According to HSEsol, the (10-10) surface of PbAl2ZrO6 (P-3m1) (9.0 Å film) has an ionization potential of 5.76 eV.
At the rVV10 level, an ultrathin sheet of monoclinic ScBi4SbTe9 (Cm, No. 8) (2 layers) (remark: doubtful) shows an ionization potential of 5.51 eV.
According to HSEsol, the (0 1 0) surface plane of monoclinic SnTaNbO6 (Cm, No. 8) (3.8 Å film) has an ionization potential of 7.11 eV.
According to HSE06, the (1 1 0) surface plane of orthorhombic Rb2PdCl3I (Amm2, No. 38) (6.2 Å film) has an ionization potential of 6.21 eV.
At the PBEsol level, an ultrathin sheet of SnTiO3 shows an ionization potential of 5.39 eV.
At the LDA level, a sheet of SnTeS4 (Pmn21) (2 layers) shows an ionization potential of 5.96 eV.
At the r2SCAN+rVV10 level, the (010) surface of Ag2CrGaF8 (Cmmm) (3.8 Å film) shows an ionization potential of 6.77 eV.
At the N12-SX level, the (010) surface of In4GaAs3Sb2 (Cm) (4.4 Å film) shows an ionization potential of 5.16 eV.
At the PBEsol level, the (1 0 0) surface plane of monoclinic Zn2Sn2GeO8 (C2/m, No. 12) (15.6 Å film) shows an ionization potential of 7.32 eV.
At the PBEsol level, the (1 0 0) surface plane of tetragonal Na2TlNbO4 (I-42m, No. 121) (8.8 Å film) shows an ionization potential of 6.13 eV.
According to PBEsol, the (0 1 0) surface plane of monoclinic ordered Cs0.2Rb0.8F (C2/m, No. 12) (4.0 Å film) has an ionization potential of 5.55 eV.
According to PBEsol, the (11-20) surface plane of trigonal SrY2S3 (P-3m1, No. 164) (4.0 Å film) has an ionization potential of 1.88 eV.
According to vdW-DF3-opt2, the (11-20) surface plane of trigonal Rb2LiCoCl6 (P-3m1, No. 164) (10.3 Å film) has an ionization potential of 5.95 eV.
According to vdW-DF-C09, the (10-11) surface plane of trigonal Hf2CN4 (P-3m1, No. 164) (8.5 Å film) has an ionization potential of 5.64 eV.
According to r²SCAN, the (1 1 0) surface plane of tetragonal MnSn4Te5 (I4, No. 79) (13.8 Å film) (remark: not the ground state) has an ionization potential of 4.41 eV.
At the HSE06 level, the (0 0 1) surface plane of orthorhombic CsYbI3 (Pnma, No. 62) (8.3 Å film) (remark: 4f levels left out) shows an ionization potential of 6.68 eV.
At the HSE06 level, the (0 0 1) surface plane of cubic IrPTe (P213, No. 198) (9.0 Å film) shows an ionization potential of 5.21 eV.
At the LDA level, the (11-20) surface plane of rhombohedral KTlI2 (R-3m, No. 166) (7.4 Å film) shows an ionization potential of 5.04 eV.
At the PBEsol level, the (1 0 0) surface plane of tetragonal BaVNiP2 (I-4m2, No. 119) (3.9 Å film) shows an ionization potential of 4.03 eV.
According to optPBE-vdW, the (0 1 0) surface plane of monoclinic BaO6Br2 (C2/c, No. 15) (8.1 Å film) has an ionization potential of 7.30 eV.
At the PBEsol level, the (110) surface of SrAuP (P213) (9.3 Å film) shows an ionization potential of 2.59 eV.
At the r²SCAN level, the (1 1 0) surface plane of cubic Cs2TlRuF6 (Fm-3m, No. 225) (6.5 Å film) shows an ionization potential of 3.85 eV.
According to r²SCAN, the (11-20) surface plane of rhombohedral iridium trifluoride (IrF3) (R-3c, No. 167) (12.4 Å film) has an ionization potential of 7.15 eV.
According to r2SCAN+rVV10, the (0 0 1) surface plane of monoclinic potassium tetrachloroferrate(III) (KFeCl4) (P21/c, No. 14) (4.9 Å film) has an ionization potential of 7.64 eV.
At the PBEsol level, the (11-20) surface plane of rhombohedral ordered Cd0.25Zn0.75S (R3m, No. 160) (3.9 Å film) shows an ionization potential of 6.15 eV.
At the LDA level, the (0 1 0) surface plane of orthorhombic MgPb2SSe2 (Imm2, No. 44) (11.8 Å film) shows an ionization potential of 4.52 eV.
At the HSE06 level, the (1 1 0) surface plane of Sr2PbO4-type cadmium stannate (9.7 Å film) shows an ionization potential of 5.82 eV.
According to HSE06, the (1 0 1) surface plane of tetragonal Rb2TeAt6 (I4/m, No. 87) (20.2 Å film) has an ionization potential of 5.88 eV.
At the r²SCAN level, the (11-20) surface plane of rhombohedral Na3LaCl6 (R-3, No. 148) (14.0 Å film) shows an ionization potential of 7.19 eV.
At the HSE06 level, the (100) surface of Rb4KF5 (I4/mmm) (5.9 Å film) shows an ionization potential of 6.56 eV.
At the r²SCAN level, a slab cut parallel to the (11-20) plane of K2CuCoH6 (about 11 Å thick (on the ordered crystal's own axes), with Cl for the outermost H) shows an ionization potential of 5.44 eV.
At the HSE06+D3 level, an ultrathin sheet of monoclinic PbCdI4 (C2/m, No. 12) (1 layer) shows an ionization potential of 6.70 eV.